Computed values

Y<sub>8</sub>ON<sub>3</sub> [C222] was studied in DFT-r2SCAN, where its mean N–neighbor distance (6 nearest neighbors) equals 2.427 angstrom.